First-principles data

DFT-r2SCAN run on MgTe (space group F-43m) finished: energy separation to the next conduction band at the CBM = 2.93 eV, minimum VB1–VB2 splitting over states near the VBM = 0.00 eV, m_h* along the lightest direction = 0.98 mₑ, effective hole mass m_h* along the direction of largest mass = 0.98 mₑ, energy separation between the VBM and the opposite-spin valence band edge = 0.00 eV, vertical energy spacing from the valence band edge to the next band below = 0.00 eV
a calculation of effective masses (r2SCAN on HSE06's structure, without spin-orbit coupling) run on MgO (remark: or more) finished: energy separation to the next conduction band at the CBM = 5.00 eV, smallest splitting between the lowest and next conduction bands near the conduction band minimum = 5.00 eV
DFT-r2SCAN run on Mg2GeSiN4 (space group I-4) finished: energy separation to the next conduction band at the CBM = 0.06 eV, minimum VB1–VB2 splitting over states near the VBM = 0.18 eV, m_h* along the lightest direction = 1.69 mₑ, effective hole mass m_h* along the direction of largest mass = 2.46 mₑ, energy separation between the VBM and the opposite-spin valence band edge = 0.00 eV, vertical energy spacing from the valence band edge to the next band below = 0.35 eV
DFT-r2SCAN run on CaMg2As2 (space group P-3m1, no. 164) finished: energy separation to the next conduction band at the CBM = 2.06 eV, minimum VB1–VB2 splitting over states near the VBM = 0.06 eV, m_h* along the lightest direction = 0.20 mₑ, effective hole mass m_h* along the direction of largest mass = 1.04 mₑ, energy separation between the VBM and the opposite-spin valence band edge = 0.00 eV, vertical energy spacing from the valence band edge to the next band below = 0.14 eV